C1 Hf1 N1 Zr1 in I-4m2, No. 119, Vac<sub>Hf</sub> (q = 0) (next to 4 C and 2 N), 32-atom host supercell | r2SCAN | mean outward shift of the defect site's first shell of neighbours 0.096 Å | largest shift of a host atom 0.144 Å
Ni4 Si4 Zr3 in Immm, No. 71, Vac<sub>Zr</sub> (q = 0) (12-fold site), relative to the pure elements, supercell of 33 atoms | r²SCAN+rVV10+SOC (remark: doubtful: it includes the strain energy of another functional's geometry) | defect formation energy 4.6 eV
Ge1 Nb2 Si3 Ta4 Zr2 in I4mm, No. 107 | PBEsol | calculated band gap 0.0 eV
Al2 Nb1 Pt3 in P4/mmm, No. 123 | PBEsol | volume 15 Å³ per atom
Al3 As4 Ga3 Sb2 in Pmm2, No. 25, Ga<sub>Sb</sub> (q = 0) (site 2 of 2), 24-atom host supercell | HSE06 | calculated widest gap near the Fermi level 0.293 eV | calculated gap between filled and empty levels 0.000 eV | net spin moment of the cell 0.000 μB | largest spin moment on one atom 0.000 μB
ZnHg3Te4 in P-43m | MACE-MPA-0 (machine-learned potential) | energy of formation -0.3 eV per atom
MgZr2Sn in I4/mmm | r2SCAN | lattice constant a 4.363 Å | lattice constant c 9.107 Å
Hf3 N8 Sc5 in R-3m, No. 166, Cl<sub>N</sub> (next to 2 Hf and 4 Sc), 1/16 substitution | r²SCAN+D3(BJ)-ATM (remark: doubtful: it includes the strain energy of another functional's geometry) | substitution energy 4.0 eV
Ag3 Cu2 in R-3m, No. 166, Pt<sub>Ag</sub> (next to 12 Ag), 1/21 substitution | r2SCAN | density of states within about 0.4 eV of the Fermi level 0.270 states/eV per atom
Cu1 Ti1 W1, (100) film, thickness: approx. 8 Å, indexing: ordered cell, substitution: Ag for outermost Cu | HSE06 (remark: doubtful: the cells may be in different spin or electronic states, so their differences needn't come from the stated change) | work function 3.9 eV
N1 Zn3 Zr3 in Fd-3m, No. 227, P<sub>N</sub>, 1/4 substitution | r2SCAN | lattice constant a 12.25 Å | mean distance from the doped site to its 6 nearest neighbours 2.468 Å | change in volume per atom 4.178 %
Hf3 N1 Zn3 in Fd-3m, No. 227 | r2SCAN | lattice constant a 11.94 Å
Cu1 Ir1 S2 in P2<sub>1</sub>/m, No. 11, Ir<sub>S</sub> (q = 0) (site 2 of 2), 32-atom host supercell | DD-r²SCANH | calculated gap between filled and empty levels 0.824 eV | net spin moment of the cell 1 μB | largest spin moment on one atom 0.690 μB
Cu3 Ni7 (100) in C2/m, No. 12, d<sub>slab</sub> = 12.3 Å | HSE06 (remark: doubtful: it includes the strain energy of another functional's geometry) | surface energy 1.0 J/m²
Al1 Ru4 Ta2 Ti1 in P4/mmm, No. 123 | PBEsol (remark: without LO-TO splitting) | top optical phonon 354 cm⁻¹
Cu1 Hg1 In1 Te3 (010) in Cm, No. 8, d<sub>slab</sub> = 11.1 Å | MGGAC | electron affinity 3.9 eV